DFT results

MACE-MPA-0+D3(BJ) (machine-learned potential) gives P substituting for Se (site 1 of 3) in Hg5ZnS3Se3 (P3m1) (1 in 9) a substitutional energy of 0.9 eV.
hybrid DFT (HSE06) predicts that neutral As on the Al site (site 1 of 3) in GaAl5As6 (P-4m2) (48-atom cell) has a calculated widest gap in the density of states around E_F of 0.405 eV and a calculated energy separation between the highest filled and lowest empty states of 0.220 eV.
r²SCAN+SOC predicts that the (110) surface of Ir2Si (Fm-3m) (11.9 Å film) has an electron work function of 5.1 eV.
HISS gives MgPd4Sn2 (0001) (R-3m) (7.2 Å film) (remark: doubtful) an electron work function of 4.4 eV.